GaAl (100) surface (Cmmm, no. 65), 18.2 Å thin film by BLYP -> theoretical band gap 0.00 eV
ferroelectric LiTaO₃ by PW91 -> theoretical band gap 3.85 eV; vs measured: band gap 4.6 eV
SnGeSSe (P2₁/m, no. 11), two-dimensional crystal, 2-layer by rev-vdW-DF2 (remark: doubtful: the k-points may have missed a band edge, or a crossing of bands) -> theoretical band gap 0.87 eV
InAs, (110) thin film, approx. thickness 11 Å, Sb instead of the outermost As by DFT (PBE) -> theoretical band gap 0.27 eV